Zr2HfNbSe8 (C2/m, no. 12) | r2SCAN+rVV10 | volume 24.5 Å³ per atom
YPd2Si2 (I4/mmm, no. 139) | PET-OMAD-S (machine-learned potential) | volume 16.6 Å³ per atom